DFT results

With vdW-DF2, we obtain for HfSi2TaW2 [No. 42] a DOS within ~0.4 eV of E_F of 0.672 states/eV per atom.
Calculations on Zr substituting for Ag in Ag [Fm-3m] (1 in 27) with SCAN+rVV10 (remark: doubtful) yield a DOS within ~0.4 eV of E_F of 0.381 states/eV per atom.